TaPd6Te (space group P4/mmm), neutral Pd-on-Te antisite defect, 32-atom host supercell, chemical potentials taken from the elemental phases; MS0 (remark: doubtful: it includes the strain energy of another functional's geometry); E_form: 0.56 eV
Zr3Ti2Pt3 (space group P6_3/mcm); r2SCAN; electronic DOS in a window of about ±0.4 eV centered on the Fermi energy: 0.888 states/eV per atom